First-principles data

Task: estimate the ωB97M-V//ωB97X-D3(BJ) result for gaseous Sb(tBu)Cl2 (name: (tert-butyl)dichloroantimony).
Answer: Sb 5p character of the excess-electron orbital in the relaxed anion 79 %, Cl 3p character of the excess-electron orbital in the relaxed anion 17 % and rms radius of the added electron's orbital at the anion equilibrium geometry 2.0 angstrom